DFT results

With r2SCAN+rVV10, we obtain for MgCN2(11-20) covered by XeF4(100) an ideal work of separation (W_sep) of 1.12 J m-2, a smallest cross-interface atomic separation of 1.85 Å and a dipole-induced potential shift at the interface of 2.23 eV.

Calculations on single-layer Sb2Te3/Ta(110) with r2SCAN+rVV10 with HSE06 band edges (remark: the sheet didn't stay whole; this method failed a lab check: a barrier's change between two contacts, against spectra) yield a ΦBn of -0.151 eV and a ΦBp of 0.885 eV.